Computed values

| crystal | system | method | remark | result |
|---|---|---|---|---|
| 4 Pd atoms clustered on an α-cristobalite SiO₂(101) surface having 4.9 single surface hydroxyls (one OH per Si) per nm² | lowest form found, unreacted with the surface | r2SCAN+rVV10 | this method missed its lab check; may include a change of the surface itself | energy gain per atom on clustering of isolated adatoms (positive if clustering is favourable) 0.86 eV; binding energy per atom relative to free atoms (positive = bound) 2.32 eV; splitting energy into 2-atom + 2-atom adsorbed clusters 2.41 eV |
| Nb_2 on 2D hexagonal BN (monolayer) | lowest form found, unreacted with the surface | HSE06+D3(BJ)//r2SCAN+rVV10 | the same calculation in r2SCAN+rVV10 missed its lab check | energy gain per atom on clustering of isolated adatoms (positive if clustering is favourable) 1.53 eV; binding energy of one atom to the rest of the adsorbed cluster, relative to an isolated adatom (positive if bound) 3.05 eV; binding energy per atom relative to free atoms (positive = bound) 2.44 eV |
| Al_4 cluster on TiN(111) with NH at 100% of the next-layer N sites | lowest form found, unreacted with the surface | r2SCAN+rVV10 | this method missed its lab check; an idealized termination | energy gain per atom on clustering of isolated adatoms (positive if clustering is favourable) -0.20 eV; binding energy of one atom to the rest of the adsorbed cluster, relative to an isolated adatom (positive if bound) 0.03 eV; E_f/atom, referenced to the bulk metal 0.38 eV; binding energy per atom relative to free atoms (positive = bound) 3.36 eV; splitting energy into 2-atom + 2-atom adsorbed clusters -0.14 eV |
| a 3-atom Rh cluster on Ru(0001), with a full layer of H in fcc hollows | lowest form found, including any reaction with the surface | r2SCAN+rVV10 | this method missed its lab check; it reacts with the surface, and a lower structure may well be missing | energy gain per atom on clustering of isolated adatoms (positive if clustering is favourable) 0.76 eV; E_f/atom, referenced to the bulk metal 1.03 eV; binding energy per atom relative to free atoms (positive = bound) 4.76 eV |
| Ag 4-atom cluster on dimerized Si(100)-(2×1) carrying a single H on every dimer atom | lowest form found, unreacted with the surface | rev-vdW-DF2 | the same calculation in r2SCAN+rVV10 missed its lab check; rests on an intact structure that is metastable against reacting with the surface; the flat form isn't level | energy gain per atom on clustering of isolated adatoms (positive if clustering is favourable) 0.57 eV; binding energy of one atom to the rest of the adsorbed cluster, relative to an isolated adatom (positive if bound) 1.03 eV; E_f/atom, referenced to the bulk metal 1.20 eV; binding energy per atom relative to free atoms (positive = bound) 1.57 eV; splitting energy into 2-atom + 2-atom adsorbed clusters 0.68 eV |
| monolayer MoS₂ with an adsorbed Rh_3 cluster | lowest form found, unreacted with the surface | rev-vdW-DF2 | the same calculation in r2SCAN+rVV10 missed its lab check; rests on an intact structure that is metastable against reacting with the surface | energy gain per atom on clustering of isolated adatoms (positive if clustering is favourable) 0.55 eV; binding energy of one atom to the rest of the adsorbed cluster, relative to an isolated adatom (positive if bound) 0.93 eV; E_f/atom, referenced to the bulk metal 2.29 eV; binding energy per atom relative to free atoms (positive = bound) 3.82 eV |
| a 3-atom In cluster on bare monoclinic HfO2(-111) | lowest form found, unreacted with the surface | rev-vdW-DF2 | the same calculation in r2SCAN+rVV10 missed its lab check | energy gain per atom on clustering of isolated adatoms (positive if clustering is favourable) 0.40 eV; binding energy of one atom to the rest of the adsorbed cluster, relative to an isolated adatom (positive if bound) 0.65 eV; binding energy per atom relative to free atoms (positive = bound) 1.71 eV |
| a 4-atom Ru cluster on monolayer 1T-PtSe2 | lowest form found, unreacted with the surface | PBEsol | the same calculation in r2SCAN+rVV10 missed its lab check; rests on an intact structure that is metastable against reacting with the surface | energy gain per atom on clustering of isolated adatoms (positive if clustering is favourable) 0.98 eV; binding energy of one atom to the rest of the adsorbed cluster, relative to an isolated adatom (positive if bound) 2.18 eV; E_f/atom, referenced to the bulk metal 2.82 eV; binding energy per atom relative to free atoms (positive = bound) 4.95 eV |
| α-Al₂O₃(0001)-supported Al_4 cluster (bare support) | lowest form found, unreacted with the surface | r2SCAN+rVV10 | this method missed its lab check | energy gain per atom on clustering of isolated adatoms (positive if clustering is favourable) 0.29 eV; binding energy of one atom to the rest of the adsorbed cluster, relative to an isolated adatom (positive if bound) 0.54 eV; E_f/atom, referenced to the bulk metal 0.56 eV; binding energy per atom relative to free atoms (positive = bound) 3.18 eV; splitting energy into 2-atom + 2-atom adsorbed clusters 1.64 eV |
| Mg_6/c-TaN(100) (clean surface, distorted cubic substrate) | lowest form found, unreacted with the surface | PBEsol | the same calculation in r2SCAN+rVV10 missed its lab check; a larger cell may hold a lower, longer shape; a soft, vacancy-free slab, unlike the real crystal | energy gain per atom on clustering of isolated adatoms (positive if clustering is favourable) 0.52 eV; binding energy of one atom to the rest of the adsorbed cluster, relative to an isolated adatom (positive if bound) 0.94 eV; E_f/atom, referenced to the bulk metal -0.04 eV; binding energy per atom relative to free atoms (positive = bound) 1.76 eV; splitting energy into 4-atom + 2-atom adsorbed clusters 0.96 eV; splitting energy into 3-atom + 3-atom adsorbed clusters 0.79 eV |
| a 6-atom Fe cluster on W(110) | lowest form found, unreacted with the surface | r2SCAN+rVV10 | this method missed its lab check | energy gain per atom on clustering of isolated adatoms (positive if clustering is favourable) 0.24 eV; binding energy of one atom to the rest of the adsorbed cluster, relative to an isolated adatom (positive if bound) 0.38 eV; E_f/atom, referenced to the bulk metal 0.14 eV; binding energy per atom relative to free atoms (positive = bound) 4.75 eV; splitting energy into 4-atom + 2-atom adsorbed clusters 0.45 eV; splitting energy into 3-atom + 3-atom adsorbed clusters 0.43 eV |